| Formula | System | Functional | Remark | Result |
|---|---|---|---|---|
| amorphous SiO2 with 4.1 OH per nm² | reaction phenol → OPh* + H* (by O-H scission, opening one of the surface's Si-O bonds), 1.45 nm² cell | optB88-vdW//r²SCAN+rVV10 | r2SCAN+rVV10 missed its lab check on barriers; a lower path may exist; one patch of a glass that a learned potential made; the slab has a lower form | transition-state energy (relative to the separated reactants) 0.40 eV |
| bare W(110) slab | reaction MoCl5 → MoCl5* (between the inhibitors) at a full inhibitor layer of ethanol (bound by EtOH → C2H5O* + ½ H2; 6.7 per nm²), 1.48 nm² cell | optB88-vdW//r²SCAN+rVV10 | not checked against measurements; the inhibitors move aside, over an unknown barrier; the top may be a constrained point on the way into the layer | transition-state energy (relative to the separated reactants) -0.20 eV |
| amorphous SiO2 with one OH group to six Si (modelled as Si36O75H6) | reaction Si-OH + NH3 → Si-NH2 + H2O of one molecule with one Si-OH bond, at one 1.61 Å bond picked for a low transition state, with the attacked Si bonded to 4 O, and the leaving O to 1 H and 1 Si at an angle of 131° to the bond | rev-vdW-DF2 on r²SCAN+rVV10 geometries | barely checked against measurements; the glass is a bond-switching model; other bonds change too; probably about 0.2 eV too low, to judge by coupled cluster on molecules; the highest of 2 saddles | transition-state energy (relative to the free gas and the empty glass) 0.84 eV; activation barrier (from the molecule's lowest state beside the bond) 1.09 eV |
| Si<sub>28</sub>B<sub>24</sub>N<sub>54</sub>C<sub>8</sub>H<sub>10</sub> model of amorphous SiBCN with 8 at.% hydrogen | reaction Si-C + HBr → Si-Br + H-C of one molecule with one Si-C bond, lowest found in a search over such bonds | PBE0-D3(BJ) on r²SCAN+rVV10 geometries | barely checked against measurements; the glass is a bond-switching model; this glass's gap and easiest reactions may be those of defects; probably about 0.2 eV too low, to judge by coupled cluster on molecules; the molecule may have easier ways to react | transition-state energy (relative to the free gas and the empty glass) 0.95 eV |
| bare Ru(0001) slab | reaction RuO4 → RuO3* + O* at a full inhibitor layer of trimethylamine (bound by NMe3 → C3H8N* + ½ H2; 3.2 per nm²), less one molecule per cell,, 1.57 nm² cell | rev-vdW-DF2//r²SCAN+rVV10 | not checked against measurements; an unconfirmed saddle | transition-state energy (relative to the separated reactants) -4.62 eV; shift of the transition-state energy by the inhibitor (inhibited less uninhibited surface, each at its best site) -0.08 eV |
| amorphous HfO2 with 6.7 OH per nm² | reaction O-H* + Hf(NEtMe)4 → O-Hf(NEtMe)3* + HNEtMe (Hf(NEtMe)4 = tetrakis(ethylmethylamido)hafnium) at a full inhibitor layer of butanethiol (bound by BuSH + OH* → C4H9S* + H2O; 3.3 per nm²), 1.19 nm² cell | optB88-vdW//r²SCAN+rVV10 | not checked against measurements; from a constrained structure, not a true saddle; one patch of a glass that a learned potential made | transition-state energy (relative to the separated reactants) 0.30 eV; activation barrier (from the adsorbed state) 1.49 eV; shift of the transition-state energy by the inhibitor (inhibited less uninhibited surface, each at its best site) 2.48 eV |
| clean (100) surface of TiN | reaction MoO2Br2 → MoO2Br* + Br* at a full inhibitor layer of bis(dimethylamino)dimethylsilane (bound by SiMe2(NMe2)2 → SiC4H12N* + C2H6N*; 1.1 per nm²), 1.78 nm² cell | r²SCAN+rVV10 | not checked against measurements; from a constrained structure, not a true saddle | transition-state energy (relative to the separated reactants) -3.76 eV; activation barrier (from the adsorbed state) 0.34 eV; shift of the transition-state energy by the inhibitor (inhibited less uninhibited surface, each at its best site) 0.44 eV |
| fluorosilicate glass (SiOF) with 7% F (modelled as Si36F8O68) | reaction Si-F + H2O → Si-OH + HF of one molecule with one Si-F bond, at one 1.58 Å bond picked for a low product, with the attacked Si bonded to 1 F and 3 O, and the leaving F to 1 Si | rev-vdW-DF2 on r²SCAN+rVV10 geometries | barely checked against measurements; the glass is a bond-switching model; probably about 0.2 eV too low, to judge by coupled cluster on molecules | transition-state energy (relative to the free gas and the empty glass) 0.95 eV; activation barrier (from the molecule's lowest state beside the bond) 1.48 eV |
| a-Si<sub>3</sub>N<sub>4</sub> with 4.3 NH<sub>2</sub>/nm² and 4.3 NH/nm² | reaction Ru(dmbd)(CO)3 → Ru(dmbd)(CO)2* + CO (Ru(dmbd)(CO)3 = tricarbonyl(2,3-dimethylbutadiene)ruthenium) at a full inhibitor layer of acetylacetone (enol) (bound by Hacac + NH2* → C5H7O2* + NH3; 3.4 per nm²), less one molecule per cell,, 1.16 nm² cell | HSE06-D3(BJ)//r²SCAN+rVV10 | not checked against measurements; a higher saddle may lie on the way; a spectator ligand has slipped on or left its metal; from a constrained structure, not a true saddle; its edge-sharing tetrahedra may be unusually reactive; one patch of a glass that a learned potential made; the constraint may raise the top; the slab has a lower form; the true top may be higher | transition-state energy (relative to the separated reactants) 3.09 eV; activation barrier (from the adsorbed state) 3.79 eV; shift of the transition-state energy by the inhibitor (inhibited less uninhibited surface, each at its best site) 2.05 eV |
| bare Cu(111) | reaction RuO4 → RuO3* + O* at a full inhibitor layer of pyridine (bound by pyridine → C5H4N* + ½ H2; 4.7 per nm²), less one molecule per cell,, 1.48 nm² cell | rev-vdW-DF2//r²SCAN+rVV10 | not checked against measurements | transition-state energy (relative to the separated reactants) -2.20 eV; activation barrier (from the adsorbed state) 0.48 eV; shift of the transition-state energy by the inhibitor (inhibited less uninhibited surface, each at its best site) -0.40 eV; reaction energy (from the separated reactants to the adsorbed products) -2.34 eV |
| phosphosilicate glass (P/Si molar ratio 0.125, simulated as Si<sub>32</sub>P<sub>4</sub>O<sub>74</sub>) | reaction Si-O + NH3 → Si-NH2 + H-O of one molecule with one Si-O bond, at one 1.65 Å bond picked for a low transition state, with the attacked Si bonded to 4 O, and the leaving O to 1 P and 1 Si at an angle of 153° to the bond | PBE0-D3(BJ) on r²SCAN+rVV10 geometries | barely checked against measurements; the glass is a bond-switching model; probably about 0.2 eV too low, to judge by coupled cluster on molecules; the highest of 2 saddles | transition-state energy (relative to the free gas and the empty glass) 0.43 eV; activation barrier (from the molecule's lowest state beside the bond) 1.02 eV |
| bare Mo(110) | reaction Hf(NMe2)4 → C8H23HfN4* + H* (by C-H scission; Hf(NMe2)4 = tetrakis(dimethylamido)hafnium) at a full inhibitor layer of butanethiol (bound by BuSH → C4H9S* + ½ H2; 5.9 per nm²), 1.54 nm² cell | optB88-vdW//r²SCAN+rVV10 | not checked against measurements; from a constrained structure, not a true saddle; the inhibitors move aside, over an unknown barrier | transition-state energy (relative to the separated reactants) 5.69 eV; activation barrier (from the adsorbed state) 6.50 eV; shift of the transition-state energy by the inhibitor (inhibited less uninhibited surface, each at its best site) 8.46 eV |
| amorphous Al2O3 with 7.2 OH per nm² | reaction O-H* + Mo(MeCp)(CO)2(NO) → O-Mo(CO)2(NO)* + MeCpH (Mo(MeCp)(CO)2(NO) = dicarbonyl(methylcyclopentadienyl)(nitrosyl)molybdenum) at a full inhibitor layer of acetylacetone (enol) (bound by Hacac + OH* → C5H7O2* + H2O; 3.6 per nm²), less one molecule per cell,, 1.11 nm² cell | HSE06-D3(BJ)//r²SCAN+rVV10 | not checked against measurements; one patch of a glass that a learned potential made; the slab has a lower form | transition-state energy (relative to the separated reactants) 1.41 eV; activation barrier (from the adsorbed state) 2.08 eV; shift of the transition-state energy by the inhibitor (inhibited less uninhibited surface, each at its best site) 1.20 eV; reaction energy (from the separated reactants to the adsorbed products) 0.87 eV; reaction energy (from the separated reactants to the separated products) 0.81 eV |
| amorphous-phase As<sub>2</sub>Se<sub>3</sub> | reaction As-Se + H2O → As-OH + H-Se of one molecule with one As-Se bond, at one 2.43 Å bond picked as typical, with the attacked As bonded to 3 Se, and the leaving Se to 2 As at an angle of 98° to the bond | rev-vdW-DF2 on r²SCAN+rVV10 geometries | barely checked against measurements; a learned potential made the glass; probably about 0.2 eV too low, to judge by coupled cluster on molecules | transition-state energy (relative to the free gas and the empty glass) 1.23 eV; activation barrier (from the molecule's lowest state beside the bond) 1.51 eV |
| bare Pt(111) slab | reaction MoO2Cl2 → MoO2Cl* + Cl* at a full inhibitor layer of acetylacetone (enol) (bound by Hacac → C5H7O2* + ½ H2; 2.4 per nm²), 1.67 nm² cell | r²SCAN+rVV10 | not checked against measurements; a higher saddle may lie on the way; an unconfirmed saddle; the inhibitors move aside, over an unknown barrier | transition-state energy (relative to the separated reactants) -0.57 eV; activation barrier (from the adsorbed state) 0.20 eV; shift of the transition-state energy by the inhibitor (inhibited less uninhibited surface, each at its best site) 1.02 eV |
| organosilica glass (SiCOH) with Si:CH3 = 3:2 (model composition Si<sub>27</sub>C<sub>18</sub>O<sub>45</sub>H<sub>54</sub>) | reaction Si-CH3 + HCl → Si-Cl + CH4 of one molecule with one Si-CH3 bond, at one 1.85 Å bond picked for a low product, with the attacked Si bonded to 3 O and 1 C, and the leaving C to 3 H and 1 Si at angles of 111°, 111° and 111° to the bond | r²SCAN+rVV10 | barely checked against measurements; the glass is a bond-switching model; probably about 0.2 eV too low, to judge by coupled cluster on molecules | transition-state energy (relative to the free gas and the empty glass) 1.70 eV; activation barrier (from the molecule's lowest state beside the bond) 1.99 eV |